Calculated properties

At the PBEsol level, Mg₃PAs (Pmm2) ((010) biaxial strain, ε = +3%) (remark: doubtful) shows a direction-averaged optical dielectric constant of 8.217.